DFT results

We ran HSE06 on intermetallic Sc<sub>2</sub>TiZn<sub>3</sub> in Cmmm and found that its density of states within about 0.2 eV of the Fermi energy is 0.435 states/eV per atom, its spin polarization near E<sub>F</sub> is -13.66 % and its highest spin magnetic moment among all atomic sites is 1.173 Bohr magnetons.